First-principles data

BN, sheet by LDA → valence band maximum below the vacuum level 6.1 eV
θ-Al2O3 (C2/m), (100) surface, 22.7 Å film by HSE06@PBE → valence band maximum below the vacuum level 8.1 eV
ferroelectric LiTaO3, (11-20) surface plane, 7.8 Å film by PBE → valence band maximum below the vacuum level 7.0 eV
α-ZrNI (Pmmn), sheet, 1 layer by r2SCAN+D3(BJ) → valence band maximum below the vacuum level 6.2 eV
InGa2AlSb4 (R3m), (11-20) surface, 11.0 Å film by HSE06 → valence band maximum below the vacuum level 5.0 eV
monoclinic BiSbTe3 (C2/m), sheet, 1 layer by vdW-DF2 → valence band maximum below the vacuum level 5.2 eV
tetragonal SrHfO3 (I4/mcm), (100) surface plane, 11.4 Å film by PBEsol → valence band maximum below the vacuum level 6.1 eV
SnGeS4, neutral Sn vacancy in a sheet, 24-atom cell by LAK → valence band maximum below the vacuum level 6.2 eV
α-V2O5, (010) surface plane, 11.5 Å film by LDA → valence band maximum below the vacuum level 6.9 eV
rhombohedral ordered Mg0.2Cd0.8Se (R3m), (11-20) surface plane, 8.7 Å film by PBEsol+D3 → valence band maximum below the vacuum level 5.8 eV
SrBaH4 (P4/mmm), (101) surface, 3.5 Å film by PBEsol → valence band maximum below the vacuum level 4.4 eV
β-Si3N4 (P63/m), (0001) surface, 4.4 Å film by revPBE → valence band maximum below the vacuum level 5.6 eV
hexagonal BP (P6_3/mmc), sheet, 2 layers by LDA → valence band maximum below the vacuum level 5.4 eV
rhombohedral Pb4SnSe5 (R-3m), (11-20) surface plane, 4.4 Å film by PBE → valence band maximum below the vacuum level 4.7 eV
monoclinic MgSn2O3 (P2_1/m), (010) surface plane, 8.0 Å film by PBE → valence band maximum below the vacuum level 4.7 eV
alpha-quartz SiO2 (P3_121), (0001) surface plane, 9.1 Å film by PBEsol → valence band maximum below the vacuum level 8.4 eV; vs experiment: SiO2 (amorphous): ionisation energy 9.4 eV